Calculated properties

1. all-amorphous Al2O3-on-InGaZn4O7 stack, O atom (bonded to 2 Al at 1.78 to 1.81 Å and 1 Zn at 2.20 Å; 4.1 Å from the defect's centre; 0.6 Å into the amorphous Al2O3 from the interface) at an O vacancy with 2 N in place of 2 O beside it (charge +3; spin moment 1 μB; 1.3 Å into the amorphous Al2O3 from the interface) in a stack: HSE06 ΔSCF (remark: atoms' shifts narrowly missed their lab check; one small model of the interface; the mean of any spin-split line; includes a wider rearrangement of the stack; atoms move off their sites; includes this model's interface dipole) E_B − ⟨E_B⟩ for O 1s (average taken inside the amorphous InGaZn4O7 without the defect) 0.97 eV
2. gas-phase dissociative ionization e⁻ + Zr(SiMe3)Cl3 → ZrCl3⁺ + SiMe3 + 2 e⁻: B2GP-PLYP-D3(BJ)//ωB97X-D3(BJ) (remark: not checked against measurements) 0 K thermochemical threshold energy 10.36 eV
3. the reaction RhCl(CO)2* + H* → Rh(CO)2* + HCl* on Rh(211): harmonic transition-state theory on optB88-vdW//rev-vdW-DF2 (remark: the same calculation in rev-vdW-DF2 missed its lab check on barriers; probably too high; no saddle, and the path may rise further; a reactant or product has no intact minimum) log10 of the forward rate constant in s⁻¹ at 200 °C, per site at unit coverages -5.7, log10 of the forward rate constant in s⁻¹ at 300 °C, per site at unit coverages -2.1, log10 of the forward rate constant in s⁻¹ at 400 °C, per site at unit coverages 0.4
4. a-SiO2 (4.1 OH/nm²), reaction O-H* + Mo(MeCp)(CO)2(NO) → O-Mo(CO)2(NO)* + MeCpH (Mo(MeCp)(CO)2(NO) = dicarbonyl(methylcyclopentadienyl)(nitrosyl)molybdenum), lateral cell area 1.45 nm², under 10 Pa of gas: transition-state theory on rev-vdW-DF2//r2SCAN+rVV10 (remark: not checked against measurements; one patch of a glass that a learned potential made; the slab has a lower form) Arrhenius activation energy for product desorption into the gas phase at 250 °C 0.78 eV, log10[k_des(product) (s⁻¹)] at 250 °C 10.1
5. InGaZnO4 quenched into the amorphous state at 3 K ps⁻¹, Zn atom (bonded to 5 O; 3.84 Å from the defect) at an O vacancy holding one H (charge +1; as H on metal; the missing O was bonded to 1 In, 1 Ga and 2 Zn; nearest metals Zn at 1.7 Å, Zn at 1.8 Å, Ga at 2.1 Å, In at 3.0 Å and Zn at 3.2 Å): HSE06 on r2SCAN geometries (remark: such values missed their lab check; a learned potential made the glass; includes a lasting rearrangement of the glass) ⁶⁷Zn C_Q 12.6 MHz
6. gold, cobalt-vacancy complex, in the most stable geometry along its diffusion pathway: RPBE local moment of the impurity atom 2.0 Bohr magnetons, total magnetization change on defect formation 2.1 Bohr magnetons
7. monoclinic HfO2(010) between W(110) electrodes with 5.6 more O per nm², W atom (bonded to 1 O at 2.17 Å and 10 W at 2.68 to 3.21 Å; bonded to the added O; 4.4 Å into the electrode from the electrode's outer plane) at interstitial O (3.5 Å into the electrode from the electrode's outer plane) in a stack: r2SCAN ΔSCF (remark: atoms' shifts narrowly missed their lab check; one small model of the interface) W 4f core-level shift relative to the same atom in the defect-free structure 0.28 eV
8. CH4 on Ge(100)-(2×1) bearing an OH–H pair on every dimer in the same-side (non-alternating) arrangement along the row, molecular adsorbate, areal density 0.78 nm⁻²: r2SCAN+rVV10 surface preparation energy (distortion to the adsorption geometry) 0.02 eV, energy cost of distorting the adsorbate from its free geometry to its adsorbed geometry 0.00 eV, interaction energy of the deformed adsorbate and surface -0.18 eV, nonlocal dispersion contribution to the adsorption energy -0.10 eV, ZPE change on adsorption 0.03 eV, maximum harmonic frequency of the adsorbate 3145 cm^-1
9. Sc-doped wurtzite AlN with Sc on 33.3% of cation sites, (0001) film, equibiaxial strain -2%, one SQS realization (Al32Sc16N48), lowest unconstrained path found for polarization switching in 48 f.u.: DFT (r2SCAN) (remark: not checked against measurements) activation barrier for ferroelectric switching 65.4 meV per formula unit
10. monoclinic (P21/c) HfO2 with La on 6.25% and Ce on 3.12% of cation sites and compensating vacancies on 1.56% of O sites, 0 GPa, Hf29La2CeO63 quasirandom supercell, single configuration: DFT (LDA) mean static dielectric constant at fixed strain 18.8, smallest principal static relative permittivity, strain-clamped 15.9, middle principal static relative permittivity at fixed strain 19.7, highest principal static relative permittivity at constant strain 20.9
11. amorphous indium gallium zinc oxide with an atomic ratio of In:Ga:Zn = 4:1:1, O atom (neighbours Zn at 2.05 Å (which has 6 O), In at 2.11 Å (5 O), In at 2.15 Å (5 O), In at 2.25 Å (6 O)), quenched structure 1, no defects: r2SCAN ΔSCF (remark: not checked against measurements; a learned potential made the glass) O 1s binding energy relative to the average for oxygen in the defect-free film -0.31 eV
12. the gas-phase dissociative electron attachment e⁻ + ZnMe(StBu) → ZnMe⁻ + StBu: PBE0-D3(BJ)//ωB97X-D3(BJ) (remark: not checked against measurements) 0 K thermochemical threshold energy 2.65 eV